formula & system & functional & remark & result \\
\hline
gas-phase reaction WO2(NEt2)2 → WO2(NEt2) + NEt2 & - & r2SCAN-D4//PBE0-D3(BJ) & not checked against measurements & bond dissociation enthalpy at 298 K 350.4 kJ/mol \\
gas-phase reaction Te(NiPr2)2 → Te(NiPr2) + NiPr2 & - & ωB97M(2)//PBE0-D3(BJ) & not checked against measurements & bond dissociation enthalpy at 298 K 169.0 kJ/mol \\
gas-phase reaction BH3(py) → BH3 + pyridine & py: pyridine & ωB97M(2)//PBE0-D3(BJ) & this method missed its lab check & bond dissociation enthalpy at 298 K 138.4 kJ/mol \\
gas-phase reaction Zr(iBu)Cl3 → ZrCl3 + iBu & - & ωB97M-V//PBE0-D3(BJ) & not checked against measurements & bond dissociation enthalpy at 298 K 283.6 kJ/mol; Gibbs energy of reaction at 298 K and 1 bar 227 kJ/mol; Gibbs energy of reaction at 500 K and 1 bar 187 kJ/mol; Gibbs energy of reaction at 700 K and 1 bar 147 kJ/mol \\
gas-phase reaction SbH2(NCO) → SbH2 + NCO & - & PBE0-D3(BJ) & not checked against measurements & bond dissociation enthalpy at 298 K 309.0 kJ/mol; reaction entropy at 298 K and 1 bar 147 J/(mol K) \\
the gas-phase reaction AlCl2(dmae) → AlCl2 + dmae & dmae: 2-dimethylaminoethoxo & CCSD(T)//PBE0-D3(BJ) & not checked against measurements & bond dissociation enthalpy at 298 K 613.6 kJ/mol \\
gas-phase reaction Ga(SiH3)3 → Ga(SiH3)2 + SiH3 & - & r2SCAN-D4//PBE0-D3(BJ) & not checked against measurements & bond dissociation enthalpy at 298 K 258.4 kJ/mol \\
gas-phase reaction SiCl3(hfac) → SiCl3 + hfac & hfac: hexafluoroacetylacetonato & ωB97M-V//PBE0-D3(BJ) & not checked against measurements & bond dissociation enthalpy at 298 K 415.8 kJ/mol; Gibbs energy of reaction at 298 K and 1 bar 354 kJ/mol; Gibbs energy of reaction at 500 K and 1 bar 310 kJ/mol; Gibbs energy of reaction at 700 K and 1 bar 266 kJ/mol \\
gas-phase reaction NbF4(SH) → NbF4 + SH & - & CCSD(T)//PBE0-D3(BJ) & not checked against measurements & bond dissociation enthalpy at 298 K 268.3 kJ/mol \\
gas-phase reaction Ir(acac)(CO)2 → Ir(CO)2 + acac & acac: acetylacetonato & ωB97M-V//PBE0-D3(BJ) & not checked against measurements; spin-orbit coupling is treated only roughly & bond dissociation enthalpy at 298 K 417.6 kJ/mol; Gibbs energy of reaction at 298 K and 1 bar 355 kJ/mol; Gibbs energy of reaction at 500 K and 1 bar 312 kJ/mol; Gibbs energy of reaction at 700 K and 1 bar 270 kJ/mol \\
gas-phase reaction B(nBu)Cl2 → BCl2 + nBu & - & ωB97M(2)//PBE0-D3(BJ) & not checked against measurements & bond dissociation enthalpy at 298 K 438.5 kJ/mol \\
gas-phase reaction AlBr3(PH3) → AlBr3 + PH3 & - & CCSD(T)//PBE0-D3(BJ) & - & bond dissociation enthalpy at 298 K 74.0 kJ/mol \\
gas-phase reaction Ti(SiH3)Cl3 → Ti(SiH3)Cl2 + Cl & - & PBE0-D3(BJ) & - & bond dissociation enthalpy at 298 K 412.4 kJ/mol; reaction entropy at 298 K and 1 bar 159 J/(mol K) \\
gas-phase reaction BCl3(NH2Me) → BCl3 + MeNH2 & - & ωB97M-V//PBE0-D3(BJ) & this method missed its lab check & bond dissociation enthalpy at 298 K 126.8 kJ/mol; Gibbs energy of reaction at 298 K and 1 bar 78 kJ/mol; Gibbs energy of reaction at 500 K and 1 bar 44 kJ/mol; Gibbs energy of reaction at 700 K and 1 bar 12 kJ/mol \\
gas-phase reaction SiMeF3 → SiMeF2 + F & - & ωB97M(2)//PBE0-D3(BJ) & - & bond dissociation enthalpy at 298 K 682.3 kJ/mol \\
gas-phase reaction Fe(MeCp)2 → Fe(MeCp) + MeCp & - & PBE0-D3(BJ) & not checked against measurements; a ground state's spin is unsure & bond dissociation enthalpy at 298 K 381.0 kJ/mol; reaction entropy at 298 K and 1 bar 249 J/(mol K) \\
the gas-phase reaction GaHBr2 → GaBr2 + H & - & CCSD(T)//PBE0-D3(BJ) & not checked against measurements & bond dissociation enthalpy at 298 K 321.5 kJ/mol \\
the gas-phase reaction BMe3(NH3) → BMe3 + NH3 & - & r2SCAN-D4//PBE0-D3(BJ) & this method missed its lab check & bond dissociation enthalpy at 298 K 56.7 kJ/mol \\
gas-phase reaction AlMe2(NHMe) → AlMe2 + NHMe & - & r2SCAN-D4//PBE0-D3(BJ) & not checked against measurements & bond dissociation enthalpy at 298 K 396.8 kJ/mol \\
gas-phase reaction Mo(NtBu)2(OEt)2 → Mo(NtBu)2(OEt) + OEt & - & PBE0-D3(BJ) & not checked against measurements & bond dissociation enthalpy at 298 K 369.0 kJ/mol; reaction entropy at 298 K and 1 bar 219 J/(mol K) \\
gas-phase reaction ZnMe(NCO) → ZnMe + NCO & - & ωB97M-V//PBE0-D3(BJ) & not checked against measurements & bond dissociation enthalpy at 298 K 445.1 kJ/mol; Gibbs energy of reaction at 298 K and 1 bar 402 kJ/mol; Gibbs energy of reaction at 500 K and 1 bar 370 kJ/mol; Gibbs energy of reaction at 700 K and 1 bar 338 kJ/mol \\
the gas-phase reaction Sr(dmp)2 → Sr(dmp) + dmp & dmp: 3-dimethylaminopropyl & ωB97M-V//PBE0-D3(BJ) & not checked against measurements & bond dissociation enthalpy at 298 K 255.1 kJ/mol; Gibbs energy of reaction at 298 K and 1 bar 195 kJ/mol; Gibbs energy of reaction at 500 K and 1 bar 151 kJ/mol; Gibbs energy of reaction at 700 K and 1 bar 107 kJ/mol \\
gas-phase reaction TiF4(C2H4) → TiF4 + C2H4 & - & PBE0-D3(BJ) & not checked against measurements; a ligand is only loosely held & bond dissociation enthalpy at 298 K 13.1 kJ/mol; reaction entropy at 298 K and 1 bar 109 J/(mol K) \\
gas-phase reaction WEtCl5 → WCl5 + Et & - & r2SCAN-D4//PBE0-D3(BJ) & spin-orbit coupling is treated only roughly & bond dissociation enthalpy at 298 K 91.7 kJ/mol \\
gas-phase reaction La(Me-amd)3 → La(Me-amd)2 + Me-amd & Me-amd: N,N'-dimethylacetamidinato & ωB97M(2)//PBE0-D3(BJ) & not checked against measurements & bond dissociation enthalpy at 298 K 450.6 kJ/mol \\
gas-phase reaction PMe2(OtBu) → PMe2 + OtBu & - & ωB97M(2)//PBE0-D3(BJ) & not checked against measurements & bond dissociation enthalpy at 298 K 364.8 kJ/mol \\
the gas-phase reaction WCl5(NMe3) → WCl5 + NMe3 & - & CCSD(T)//PBE0-D3(BJ) & spin-orbit coupling is treated only roughly & bond dissociation enthalpy at 298 K 108.6 kJ/mol \\
gas-phase reaction ScCl3(PMe3) → ScCl3 + PMe3 & - & ωB97M(2)//PBE0-D3(BJ) & not checked against measurements & bond dissociation enthalpy at 298 K 153.2 kJ/mol \\
gas-phase reaction GeCl3 → GeCl2 + Cl & - & ωB97M-V//PBE0-D3(BJ) & - & bond dissociation enthalpy at 298 K 186.0 kJ/mol; Gibbs energy of reaction at 298 K and 1 bar 149 kJ/mol; Gibbs energy of reaction at 500 K and 1 bar 123 kJ/mol; Gibbs energy of reaction at 700 K and 1 bar 97 kJ/mol \\
gas-phase reaction IrCp(CO)(CNMe) → IrCp(CO) + CNMe & CNMe: methyl isocyanide & ωB97M-V//PBE0-D3(BJ) & not checked against measurements; a ground state's spin is unsure & bond dissociation enthalpy at 298 K 270.7 kJ/mol; Gibbs energy of reaction at 298 K and 1 bar 223 kJ/mol; Gibbs energy of reaction at 500 K and 1 bar 188 kJ/mol; Gibbs energy of reaction at 700 K and 1 bar 153 kJ/mol \\
the gas-phase reaction Ge(CH2SiMe3)Cl3 → GeCl3 + CH2SiMe3 & - & PBE0-D3(BJ) & - & bond dissociation enthalpy at 298 K 324.6 kJ/mol; reaction entropy at 298 K and 1 bar 204 J/(mol K) \\
the gas-phase reaction SiF3(NC4H8) → SiF3 + NC4H8 & NC4H8: pyrrolidino & CCSD(T)//PBE0-D3(BJ) & not checked against measurements & bond dissociation enthalpy at 298 K 440.7 kJ/mol \\